With LDA, we obtain for Cr4In (I4/m) a lowest optical phonon at the zone centre (negative if imaginary) of 165.0 cm⁻¹.